At the HISS level, the (100) surface of Sc2Al3Ge2 [C2/m] (14.4 Å film) shows a DOS within ~0.2 eV of E<sub>F</sub> of 0.293 states/eV per atom.
At the DFT-HSE06 level, the (010) surface of HfPt3Pd4 [Immm] (4.0 Å film) (remark: doubtful) shows a DOS within ~0.2 eV of E<sub>F</sub> of 0.334 states/eV per atom.